| Formula | Case | Method | Remark | Result |
|---|---|---|---|---|
| transition state for O penetration into the Cu(100) surface | end states: most stable surface site and most stable subsurface site down to 2.15 Å, moving atom: the most weakly adsorbed of 3 O per cell (5.1 nm⁻²), others remain adsorbed | rev-vdW-DF2 | - | smaller of the two oxygen normal-mode frequencies transverse to the reaction path with the host immobilized 301 1/cm; ν⊥(O) (higher of two modes perpendicular to the path, fixed host) 422 1/cm |
| additional O atom in a-Hf₄₁Si₁₁N₄₈ | single cell, lowest-energy site, Hf neighbors at 2.04, 2.04 and 2.22 Å | r2SCAN | a learned potential made the glass | oxygen vibrational wavenumber in the fixed host (lowest of three modes) 242 1/cm; O local vibrational mode (LVM) frequency (middle of three, fixed host) 403 1/cm; oxygen vibrational wavenumber in the fixed host (highest of three modes) 630 1/cm |